Simulation summary

We ran r2SCAN+D3(BJ) on Ag2Pb in Fm-3m, No. 225 (remark: doubtful: it includes the strain energy of another functional's geometry) and found that its ΔE_f is 0.31 eV per atom.
We ran LDA on ordered YIn0.5Ga0.5S3 in P-6m2, No. 187 and found that its ΔE_f is -1.40 eV per atom.
We ran PBE+D3(BJ) on ordered ReS0.5SeTe0.5 in P-3m1, No. 164 and found that its ΔE_f is -0.08 eV per atom.
We ran PBE on ordered Hf0.25Ti0.75N in Cmmm, No. 65 (remark: doubtful: it includes the strain energy of another functional's geometry) and found that its ΔE_f is -1.91 eV per atom.
We ran PBE on ordered PbS0.25Se0.75 in Pmm2, No. 25 (remark: doubtful: it includes the strain energy of another functional's geometry) and found that its ΔE_f is -0.55 eV per atom.
When zirconium diselenide (ZrSe2) in Pca21, No. 29 is calculated with PBE (remark: doubtful: it includes the strain energy of another functional's geometry), the ΔE_f is -1.22 eV per atom.
We ran AM05 on W2GeSiO8 in I-4 (remark: doubtful: it includes the strain energy of another functional's geometry) and found that its ΔE_f is -1.92 eV per atom.
As measured, CdSb (Pbca) has a formation enthalpy of -14.4 kJ/mol (298 K). When CdSb in P63mc is calculated with PET-OMat-S (machine-learned potential), the ΔE_f is 0.15 eV per atom.
We ran PBEsol on AsGaInN in P3m1, No. 156 (remark: doubtful: it includes the strain energy of another functional's geometry) and found that its ΔE_f is 0.14 eV per atom.
We ran r2SCAN on B2NP in R3m, No. 160 (remark: doubtful: it includes the strain energy of another functional's geometry) and found that its ΔE_f is -0.34 eV per atom.
In the lab, ClNaO4 (Cmcm) shows a formation enthalpy of -383.3 kJ/mol (298 K). We ran PBE on anhydrite-type ClNaO4 (remark: doubtful: it includes the strain energy of another functional's geometry) and found that its ΔE_f is -0.52 eV per atom.
We ran SevenNet-0 (machine-learned potential) on CoIrNi2Si4 in Pm, No. 6 and found that its ΔE_f is -0.58 eV per atom.
We ran optB88-vdW on La2S6W in R-3, No. 148 and found that its ΔE_f is -1.58 eV per atom.
We ran r2SCAN on Al2BiLaO6 in P-3m1, No. 164 and found that its ΔE_f is -2.74 eV per atom.
We ran optB88-vdW on Li4NaF5 in I4/mmm (remark: doubtful: it includes the strain energy of another functional's geometry) and found that its ΔE_f is -3.10 eV per atom.
When HfN5Nb4 in I4/mmm, No. 139 is calculated with MACE-MPA-0 (machine-learned potential), the ΔE_f is -1.16 eV per atom.
We ran rSCAN on NbMoSSe3 in P3m1 (remark: doubtful: it includes the strain energy of another functional's geometry) and found that its ΔE_f is -0.89 eV per atom.
We ran PBEsol on ordered CoNiSn0.5Si3.5 in Fmm2, No. 42 (remark: doubtful: it includes the strain energy of another functional's geometry) and found that its ΔE_f is -0.42 eV per atom.
We ran PBE on Al2LaLuO6 in I-42m, No. 121 (remark: doubtful: it includes the strain energy of another functional's geometry) and found that its ΔE_f is -3.20 eV per atom.
We ran PBEsol on ordered Cd0.5Zn0.5S in P3m1, No. 156 and found that its ΔE_f is -0.72 eV per atom.
We ran PET-OMat-S+D3(BJ) (machine-learned potential) on ordered InP0.6As0.4 in R3m, No. 160 and found that its ΔE_f is -0.17 eV per atom.
When O12Pb3Si3W in R3, No. 146 is calculated with PBEsol, the ΔE_f is -2.21 eV per atom.
We ran PBE+U on CoEu4Sn12 in Im-3m, No. 229 and found that its ΔE_f is -0.38 eV per atom.
Experiment gives TiC (Fm-3m) a formation enthalpy of -183.5 kJ/mol (298 K). We ran PET-OMAD-S (machine-learned potential) on TiC in P63/mmc and found that its ΔE_f is -0.59 eV per atom.
When α-MgPd3 is calculated with PBE, the ΔE_f is -0.48 eV per atom.
We ran LDA on ordered Sb0.5P1.5In in P-6m2, No. 187 (remark: doubtful: it includes the strain energy of another functional's geometry) and found that its ΔE_f is 0.14 eV per atom.
When GeSi5W3 in Cm, No. 8 is calculated with r2SCAN, the ΔE_f is -0.22 eV per atom.
When AlSiW6 in Pm-3, No. 200 is calculated with r2SCAN (remark: doubtful: it includes the strain energy of another functional's geometry), the ΔE_f is -0.08 eV per atom.
We ran PET-OMAD-S (machine-learned potential) on GeTe3Zn2 in P3m1, No. 156 (remark: doubtful: it includes the strain energy of another functional's geometry) and found that its ΔE_f is -0.18 eV per atom.
When CoAg in Fdd2 is calculated with PBE, the ΔE_f is 0.42 eV per atom.
When ordered In0.4Ga0.6P in C2, No. 5 is calculated with PBE+D3, the ΔE_f is -0.35 eV per atom.
We ran PBEsol on Ag8LuRbSb4 in C2/m, No. 12 (remark: doubtful: it includes the strain energy of another functional's geometry) and found that its ΔE_f is -0.12 eV per atom.